Computed values

crystal; space group; case; functional; remark; result
gaseous TiCl3(OtBu)⁺; -; doublet, cation of: (tert-butoxo)trichlorotitanium; ωB97X-D3(BJ); the ion is at best metastable; θ_max(Cl–Ti–O) 110 degrees
antipolar orthorhombic (Pbca) ZrO2 with Sc on 6.25% of the cation sites and compensating vacancies on 1.56% of the O sites; -; clamped to the polar phase's (001) plane at -3% biaxial strain, in its own lowest orientation, one quasi-random Zr30Sc2O63 cell; HSE06 on r2SCAN+rVV10 geometries; not checked against measurements; theoretical bandgap (counting any defect levels) 5.00 eV
InAl7N8; Cm; Si on N's site, an ordered alloy, on the 2a site with 4 Al neighbours at a mean 1.94 Å; r2SCAN with HSE06 band edges; "an unsure finite-size correction; the host's gap may be too narrow; this method missed its lab check"; "ε(+1/+5) − E_v 1.35 eV; E_c − ε(+1/+5) 3.18 eV"
polar o-Hf0.5Zr0.5O2 with 18.8% of the cations replaced by Al and 4.69% of the O sites left vacant as compensation; -; zero external stress, random alloy modelled by one Hf13Zr13Al6O61 SQS; PBEsol; not checked against measurements; "a lattice parameter 5.176 angstrom; cell parameter b 4.969 angstrom; c 5.057 angstrom"
dissociative electron capture by gaseous CoOF to give CoO + F⁻; -; -; B2GP-PLYP-D3(BJ)//ωB97X-D3(BJ); "not checked against measurements; spin-contaminated"; thermodynamic energy threshold E_thr at 0 K 2.33 eV
a-InGaZnO (In:Ga:Zn = 2:1:2); -; "In atom (neighbours O at 2.00, 2.06, 2.08 and 2.12 Å; nearest metal Ga at 3.15 Å; 2.1 Å from the defect) at an O vacancy (charge +2; the missing O was bonded to 3 In and 1 Zn; nearest metals In at 2.1 Å, Zn at 2.1 Å, In at 2.3 Å, In at 2.7 Å and In at 3.3 Å)"; LAK ΔSCF on r2SCAN geometries; "not checked against measurements; a learned potential made the glass; without the cell's charged background, about 0.2 eV higher per unit of positive charge"; In 3d core-level binding energy shift relative to the In average in the defect-free film 0.55 eV
CH adsorbed on F-precovered Ir(111) with 9.7 F atoms per nm²; -; slab area 1.03 × 10⁻¹⁴ cm² per cell; optB88-vdW//rev-vdW-DF2; the same calculation in rev-vdW-DF2 missed its lab check on clean surfaces; "formation energy referenced to gas-phase CH4 and H2 0.61 eV; ΔΔE_ads vs. clean surface (positive = weaker binding) 0.13 eV"
reaction cyclo[C(CH2CH3)CH2CH2CHCH]* → EtCpH* + H* on Si-terminated CoSi2(111); -; EtCpH: 1-ethylcyclopentadiene; rev-vdW-DF2; this method missed its lab check; intrinsic activation energy of the surface step, from the adsorbed reactant 0.85 eV
Si(111), H-capped at every top Si atom, with I in place of 5.2 H per nm²; -; removal of one surface atom as SiI4(g), periodic surface cell, 1.15 nm² in area; HSE06//r2SCAN+rVV10; "not checked against measurements; an upper bound"; E_rem, lowest value among the sites found, any ligands sourced from the surface 6.34 eV
β-Si3N4(0001) surface with 6.0 NH2 and 6.0 NH groups per nm²; -; Si atom (bonded to 4 Cl, and to N of the surface) of intact adsorbed SiCl4, adsorbed at an areal density of 0.67/nm²; r2SCAN on r2SCAN+rVV10 geometries; -; "ground-state partial charge on Si from Bader analysis 2.90 e; Si Bader charge (core-hole state, incl. hole charge) 2.24 e; adsorbate Bader electron gain in the core-hole state (overstates charge transfer) 0.35"
zinc-blende Si0.5Ge0.5; -; Cu_Si center, ordered alloy, lowest-energy configuration for each charge state; HSE06; "the spin is unsure; it may have changed its form; not checked against measurements"; Fermi level above E_V at which the stable charge state changes between -1 and -2, for the lowest-energy defect orientation at -1% strain under uniaxial stress along [110] 0.646 eV
sixth intermediate in the aqueous cleavage of the Si-N bond of Si(NH2)2F-NHSiH3 (a cluster model of silicon nitride) by acetic acid; -; "3 further explicit waters, etchant at 1 mol/L, associative path; at this point: adduct"; ωB97M-V/SMD//B3LYP-D4; -; "Si-N Wiberg bond order (bond to the leaving group) 0.43; IAO atomic charge at the Si centre 1.78 e; intrinsic atomic orbital (IAO) charge of the departing nitrogen -0.91 e"
amorphous In2O3; -; "In atom (bonded to 5 O; 3.35 Å from the defect) at an O vacancy holding one H (charge +1; as H on metal; the missing O was bonded to 3 In; nearest metals In at 1.9 Å, In at 2.3 Å, In at 2.4 Å, In at 3.4 Å and In at 4.0 Å)"; r2SCAN; "such values missed their lab check, which had only other elements; a learned potential made the glass; the sign means little, as η is near 1"; "indium-115 quadrupolar coupling C_Q 182 MHz; η (EFG) 0.97"
dissociation of star-shaped C4* into CCC* and C* on Rh(211); -; star-C4: three bare carbon atoms around a fourth; optB88-vdW//rev-vdW-DF2; not checked against measurements; reaction energy relative to isolated adsorbed species, without coadsorbate interactions -1.17 eV
reaction TiCpCl3* + H* → TiCpCl2* + HCl* on Si-terminated C49-TiSi2(021) (axes a < c < b); -; -; harmonic transition-state theory on optB88-vdW//rev-vdW-DF2; "the same calculation in rev-vdW-DF2 missed its lab check on barriers; only an estimate, as no saddle converged"; "log10 of the site-normalized forward rate constant in s⁻¹ at unit coverages, 200 °C 2.9; log10 of the site-normalized forward rate constant in s⁻¹ at unit coverages, 300 °C 4.7; log10 of the site-normalized forward rate constant in s⁻¹ at unit coverages, 400 °C 6.0"
gas-phase reaction SeF → Se + F; -; -; a collision-limit estimate on ωB97M(2)//PBE0-D3(BJ); not checked against measurements; "log10 of the upper limit to the high-pressure-limit rate constant (s⁻¹) at 200 °C -21.4; log10 of the upper limit to the high-pressure-limit rate constant (s⁻¹) at 300 °C -15.0; log10 of the upper limit to the high-pressure-limit rate constant (s⁻¹) at 400 °C -10.5"
decomposition of surface-bound AlHI2 to surface-bound AlI2 and hydrogen adatom on Cu(111); -; -; optB88-vdW//rev-vdW-DF2; the same calculation in rev-vdW-DF2 missed its lab check; "intrinsic activation energy of the surface step, from the adsorbed reactant 0.30 eV; transition-state energy relative to the gas-phase reactant -1.86 eV"
the aqueous reaction HF + Si(NH2)3(NHSiH3) → SiH3(NH2) + SiF(NH2)3; -; undissociated molecules at 1 mol/L in pure water, no explicit solvent; ωB97M-V/C-PCM//B3LYP-D4; checked against only a few measurements; ΔG_rxn at 25 °C -86.6 kJ/mol
the fourth transition state in the aqueous cleavage of the Ge-O bond of GeCl3-OGeH3 (a cluster model of GeO2) by H2O2 (keeping its O-O bond); -; "3 further explicit waters, etchant at 1 mol/L, associative path; at this point: Ge-O forms"; B3LYP-D4/C-PCM; -; "length of the Ge–O bond to the leaving group 1.953 angstrom; magnitude of the unstable-mode frequency 47 1/cm; length of the partially formed Ge-O bond 3.010 angstrom; angle θ between the incipient bond and the bond to the leaving group (LG) 78 degrees"
bare Pt(111) surface relative to amorphous SiO2 with 4.1 OH nm⁻²; -; initial uptake of bis(cyclopentadienyl)ruthenium with no inhibitor, partial pressure of the precursor: 10 Pa; transition-state theory on rev-vdW-DF2//r2SCAN+rVV10 (no better than guessing on published processes); "this method missed its lab check on sticking probabilities; first steps on ideal surfaces, not a film's selectivity; one patch of a glass that a learned potential made; the slab has a lower form; this approach missed its lab check on selectivity; uptake on Pt(111) may be too high"; "orders of magnitude by which uptake on Pt(111) is faster than on SiO2 at 150 °C 18.1; orders of magnitude by which uptake on Pt(111) is faster than on SiO2 at 250 °C 14.6; orders of magnitude by which uptake on Pt(111) is faster than on SiO2 at 350 °C 12.2"
α-aluminium oxide; R-3c; V_O center, total magnetization (μB): 1 for q = +1, 0 for q = 0; HISS; such values missed their lab check; "E_em for electron capture at q = +1 (vertical, if radiative) 2.92 eV; vertical absorption energy for exciting an electron from the defect at charge 0 to the conduction band 6.41 eV; vertical photoluminescence energy for hole capture at charge 0 3.03 eV; vertical absorption energy for exciting a valence band electron to the defect at charge +1 6.53 eV"
gas-phase dissociation Ru(allyl)Cl(CO)2 → Ru(allyl)Cl(CO) + CO; -; -; PBE0-D3(BJ)//ωB97X-D3(BJ); not checked against measurements; bond dissociation energy (BDE) at 0 K 1.24 eV
a Ga dangling bond (backed by three N) near the interface of Al2SiO5 on GaN(0001); -; 0.9 Å into the GaN from interface 1, the Ga face, (0001), of GaN against Al2SiO5, total charge 0, reaction: Ga• + HF → Ga-F + H; HISS; "one path at one site in one model; not checked against measurements"; "E_a,fwd 0.17 eV; backward barrier 0.66 eV; ΔE_rxn -0.49 eV"
Ti2P; P-62m; -; r2SCAN+rVV10//rev-vdW-DF2; not checked against measurements; enthalpy of formation at 298 K from solid Ti and black phosphorus (harmonic approximation) -1.186 eV atom⁻¹
bare Pnma-NiSi(010) (shortest cell edge along b); -; F atom (bonded to Si of the surface) of reacted WF6 (split into F5W (on Si) and F (on Si)), adsorbed at an areal density of 0.89/nm²; PBEsol ΔSCF on r2SCAN+rVV10 geometries; "not checked against measurements; the thin slab distorts; the surface is metastable, as it has a lower form; other products may be lower"; F 1s binding energy plus the adsorbate-free surface's work function minus the 1s binding energy of F bonded to W in gaseous WF6 -3.60 eV
amorphous SiO2 with 4.1 OH per 100 Å² of surface; -; "reaction Hthd → thd* + H* (by O-H scission, opening one of the surface's Si-O bonds; Hthd = 2,2,6,6-tetramethyl-3,5-heptanedione (enol)), A = 1.45 nm², P = 10 Pa"; transition-state theory on ωB97M-V//r2SCAN+rVV10; "r2SCAN+rVV10 missed its lab check on sticking probabilities; one patch of a glass that a learned potential made; the product can fall back, so it assumes a further step that takes 1 s; the slab has a lower form; with estimated vibrations"; "log10(net TOF / s⁻¹) at 150 °C, without competing reactions -7.4; log10(net TOF / s⁻¹) at 250 °C, without competing reactions -8.6; log10(net TOF / s⁻¹) at 350 °C, without competing reactions -9.7; log10(net TOF / s⁻¹) at 450 °C, without competing reactions -10.5"
(001)Si/SiO2 structure; -; "O atom (bonded to 2 Si at 1.62 to 1.63 Å with an angle of 128°; 2.9 Å from the defect's centre; 2.1 Å into the amorphous SiO2 from the interface) at an O dangling bond (backed by one Si) with F in place of the O (charge 0; 3.9 Å into the amorphous SiO2 from the interface) in a stack"; PBEsol ΔSCF on HSE06 geometries; "atoms' shifts narrowly missed their lab check; one small model of the interface"; "O 1s XPS peak shift toward higher binding energy from the average position inside the amorphous SiO2 before the defect is introduced -0.53 eV; initial-state O 1s CLS vs. the mean line of the defect-free a-SiO2 interior 0.02 eV; O 1s final-state shift, referenced to the mean peak position in the interior of the pristine amorphous SiO2 -0.55 eV"
a-InGaZnO (In:Ga:Zn = 2:3:1); -; "O atom (bonded to 2 Ga and 1 Zn; 2.98 Å from the defect) at interstitial H (charge -1; as H on metal; nearest metals Zn at 1.6 Å, Ga at 2.6 Å, Ga at 2.7 Å, Ga at 3.1 Å and Ga at 3.1 Å)"; r2SCAN; "such values missed their lab check; a learned potential made the glass; usually not the lowest form at this charge"; "¹⁷O quadrupolar coupling constant C_Q -3.93 MHz; η (EFG) 0.77"
polar orthorhombic (Pca21) ZrO2 with Al on 6.25% of the cation sites and Ta on 6.25% of the cation sites; -; (001) film at -2% biaxial strain, one quasi-random Zr28Al2Ta2O64 cell; r2SCAN+rVV10; not checked against measurements; "a lattice parameter 5.167 angstrom; cell parameter b 4.919 angstrom; c 5.122 angstrom"
boron-doped tetragonal HfO2 (space group P42/nmc) with B on 6.25% of its cation sites and compensating vacancies on 1.56% of its O sites; -; zero external stress, random alloy modelled by one Hf30B2O63 SQS; r2SCAN+rVV10; "not checked against measurements; the tetragonal cell is distorted, and is tetragonal only on average"; "Hill bulk modulus, B_H 197 GPa; polycrystalline shear modulus in the Hill approximation 69 GPa"
gas-phase ion-pair formation e⁻ + MoCl3(OtBu) → MoCl2(OtBu)⁺ + Cl⁻ + e⁻; -; -; B2GP-PLYP-D3(BJ)//ωB97X-D3(BJ); not checked against measurements; thermodynamic energy threshold E_thr at 0 K 7.46 eV
InGaZnO4 with an amorphous structure; -; "O atom (bonded to 2 In and 1 Zn; 3.18 Å from the defect) at an O vacancy (charge 0; the missing O was bonded to 1 In, 1 Ga and 1 Zn; nearest metals In at 1.8 Å, Zn at 1.9 Å, Ga at 2.3 Å, In at 2.9 Å and In at 3.5 Å)"; HSE06 on r2SCAN geometries; "such values missed their lab check; a learned potential made the glass"; ¹⁷O quadrupolar coupling constant C_Q 4.94 MHz